Calculated properties

With r²SCAN shifted to the HSE06 gap + SOC, we obtain for BaAgPoF [P4/nmm] a n∞ of 2.70, a clamped-ion dielectric permittivity ε(∞) of 7.28, a n(589 nm) of 3.04, an optical birefringence (λ → ∞) of 0.150, a Δn at 589 nm of 0.143 and a direct absorption onset at α = 1 μm⁻¹ of 1.19 eV.